Calculated properties

Q: What does r2SCAN+rVV10 give for K2HgI3Br in Ama2?
A: The occupation n_4p per Br atom is 5.7 and the centre of gravity of the occupied Br 4p states with respect to the top of the valence band is -1.21 eV.

Task: estimate the r2SCAN result for Nb3AsN in Cmcm, #63.
Answer: nearest-neighbour bond length d(Nb–N) 2.10 Å and nearest-neighbour bond length d(Nb–As) 2.66 Å

Task: estimate the r2SCAN with spin–orbit coupling result for C12H16OSe2 in P-1, #2.
Answer: energy separation of the spin-split valence bands 0.00 meV, coefficient α of the SOC-induced valence-band spin splitting 0.00 eV Å, conduction band spin-splitting energy 0.00 meV and spin-splitting coefficient α for conduction electrons 0.00 eV Å

Q: What does r2SCAN+rVV10 give for PaAgFrS3 in Cmcm, #63?
A: The occupation n_4d per Ag atom is 9.7, the centre of gravity of the occupied Ag 4d states with respect to the top of the valence band is -5.05 eV, the occupation n_6d per Pa atom is 2.4, the occupation n_5f per Pa atom is 1.9, the centre of gravity of the occupied Pa 5f states with respect to the top of the valence band is -1.18 eV and the occupation n_3p per S atom is 4.7.